DFT results

N (space group P63/mmc), at 1.5 GPa by PBEsol+D3(BJ) -> atomic volume 17 A^3/atom
FrRb3TeSe (space group I212121) by MS0 -> atomic volume 51 A^3/atom
CsAcSe2 (cesium actinium selenide) (space group R-3m) by PET-OMat-S (machine-learned potential) -> atomic volume 39 A^3/atom
CsKGeCl6 (space group F-43m) by HSE06 -> atomic volume 30 A^3/atom
LiTlS (space group P4/nmm) by rev-vdW-DF2 -> atomic volume 22 A^3/atom
VTa4MoC6 (vanadium tantalum molybdenum carbide) (space group P-3m1) by PBEsol -> atomic volume 10 A^3/atom
FrICl2 (space group R-3m) by HSE06 -> atomic volume 39 A^3/atom
Sc-Ag-Cd compound ScAgCd2 (space group Fm-3m), (111) plane strained biaxially by -0.8% by HSEsol -> atomic volume 19 A^3/atom
Rb2TlInBr4 (rubidium thallium indium bromide) (space group P2/m) by MACE-MPA-0 (machine-learned potential) -> atomic volume 41 A^3/atom
Mg3ZnAg2 (space group P4/mmm) by r2SCAN+SOC -> atomic volume 18 A^3/atom
YCuTe2 (space group Cm) by PBEsol -> atomic volume 27 A^3/atom
GeTe2 (space group I4/mcm) by r2SCAN -> atomic volume 28 A^3/atom
Ti-Mo-W-Al compound Ti3MoWAl (space group I4/mmm) by HISS -> atomic volume 16 A^3/atom
InGa2AsNSb (space group P1) by SevenNet-l3i5 (machine-learned potential) -> atomic volume 22 A^3/atom
ordered CdS0.2Se0.8 (space group R3m) by PET-OMAD-S (machine-learned potential) -> atomic volume 27 A^3/atom
Al3PAs2 (space group I-4m2), (001) plane strained biaxially by -1% by PBEsol -> atomic volume 22 A^3/atom
InGa2As3 (indium gallium arsenide) (space group Pmm2) by r2SCAN -> atomic volume 25 A^3/atom
Sr2PdGe (strontium palladium germanide) (space group Amm2) by r2SCAN -> atomic volume 29 A^3/atom
Pb4GeSn3 (space group Amm2) by r2SCAN -> atomic volume 37 A^3/atom
ZrNiSi4 (zirconium nickel silicide) (space group R-3m) by MS0 -> atomic volume 16 A^3/atom
HfTi2S3Se2Te (space group Cm) by rVV10 -> atomic volume 23 A^3/atom
Pd-Ni-Sn compound PdNiSn4 (space group P4/mmm) by vdW-DF3-opt1 -> atomic volume 21 A^3/atom
CaZn2N2 (space group P-3m1) by PET-MAD-S 1.6 (machine-learned potential) -> atomic volume 12 A^3/atom
YO (yttrium oxide) (space group P63/mmc) by r2SCAN -> atomic volume 14 A^3/atom
Zr2Ta2AgAu (space group P4mm) by EAM (force field) (remark: doubtful: it relaxed to a cell whose proportions differ from the given one's by over 8%) -> atomic volume 20 A^3/atom
BaSrCa2Sb2 (barium strontium calcium antimonide) (space group I4mm) by HISS+SOC -> atomic volume 36 A^3/atom
LaAuOSe (space group P4/nmm) by MS1 -> atomic volume 20 A^3/atom
Zr-Nb-V compound ZrNbV4 (space group F-43m) by r2SCAN+SOC -> atomic volume 16 A^3/atom
Sr3Ti2ZrO9 (strontium titanium zirconium oxide) (space group P-3m1), (0001) plane strained biaxially by +1.2% by rigid-ion Morse (force field) -> atomic volume 13 A^3/atom
Rb2CdF2Cl2 (space group I4/mmm), at 1.5 GPa by r2SCAN -> atomic volume 23 A^3/atom
SrCaPt3Zn (space group R3m), at 5 GPa by revTPSS -> atomic volume 18 A^3/atom
Ti-Mo-Ru compound Ti2Mo2Ru (space group I4/mmm) by PBEsol -> atomic volume 15 A^3/atom